First-principles data

## rhombohedral Cd4 O5 Zn1 (space group R3m, #160)
GGA-PBEsol results
E_form: -1.07 eV/atom

## tetragonal Ge1 Hf1 Ni1 (space group P4/nmm, #129)
r²SCAN results
E_form: -0.73 eV/atom

## Nb7Co6 (space group R-3m)
MACE-MPA-0 (machine-learned potential) results
E_form: -0.19 eV/atom

## orthorhombic Ag1 Sn4 (space group Ccce, #68)
GGA-PBEsol results
E_form: -0.02 eV/atom